First-principles data

* CSi7 in P1, neutral V_Si center (site 6 of 7), -0.75% biaxial strain in the (001) plane of the ordered structure, 32-atom supercell: GFN1-xTB (tight binding) density of states within about 0.4 eV of the Fermi level 0.292 states/eV per atom
* TiAg3 in Pm-3m, Hf_Ti center, Hf doping level: 12.5%: PBEsol density of states within about 0.4 eV of the Fermi level 1.143 states/eV per atom, spin polarisation near the Fermi level 41.40 %, net spin moment of the cell 15.23 μB, largest spin moment on one atom 1.309 μB
* NiCu2Al3 in P2/m, neutral V_Al center (site 4 of 4), periodic cell with 24 atoms: r²SCAN density of states within about 0.4 eV of the Fermi level 0.256 states/eV per atom
* Fe3Ni2 in C2/m: PBE density of states within about 0.4 eV of the Fermi level 1.052 states/eV per atom, spin polarisation near the Fermi level -49.79 %, largest spin moment on one atom 2.627 μB; vs lab value: Fe0.6Ni0.4 (alloy, Fm-3m): ordered moment = 2.44 μB (polycrystal, for Fe, 298 K, disordered, neutron scattering)
* La2TiMoN4 in P-6m2, C_N center (next to 3 La, 1 N and 3 Ti), substituted fraction x = 1/16: AM05 density of states within about 0.4 eV of the Fermi level 0.226 states/eV per atom
* nickeline (nickel arsenide), (11-20) facet, t_film = 5.4 Å: LDA density of states within about 0.4 eV of the Fermi level 0.643 states/eV per atom
* NiZnAs2Te2 in Pmn21: PBE density of states within about 0.4 eV of the Fermi level 0.319 states/eV per atom
* Sn2SSeTe2 in P3m1, Bi substituting for Te (site 2 of 2), 25% Bi: r2SCAN+D3(BJ) density of states within about 0.4 eV of the Fermi level 0.332 states/eV per atom
* HfZr2N3 in C2/m: rev-vdW-DF2 density of states within about 0.4 eV of the Fermi level 0.331 states/eV per atom
* Mo in Im-3m, neutral Mo vacancy, 54-atom cell: PBEsol density of states within about 0.4 eV of the Fermi level 0.647 states/eV per atom
* W3MoSi8 in P2/m: r2SCAN+rVV10 density of states within about 0.4 eV of the Fermi level 0.098 states/eV per atom
* TaWS3Te in P3m1, Cl_S center (site 3 of 3), Cl doping level: 16.7%: rev-vdW-DF2 (remark: doubtful) density of states within about 0.4 eV of the Fermi level 0.218 states/eV per atom
* Si5C3 in Pm, neutral V_Si center (site 2 of 5), periodic cell with 32 atoms: LAK density of states within about 0.4 eV of the Fermi level 0.169 states/eV per atom
* BaPbNb2O6 in P4/mmm, neutral Nb interstitial, 30-atom cell: r²SCAN density of states within about 0.4 eV of the Fermi level 0.289 states/eV per atom
* W6RhPt in P4/mmm, Zn_Pt center, substituted fraction x = 1/4: PBE density of states within about 0.4 eV of the Fermi level 0.796 states/eV per atom
* NbMo3S7Se in P3m1: PBE+D3(BJ) density of states within about 0.4 eV of the Fermi level 0.190 states/eV per atom